According to PBE, trigonal Pb3TlCs2I9 [P-3m1] has a directional harmonic mean hole mass ⟨1/mh*⟩⁻¹ of 0.168 m0.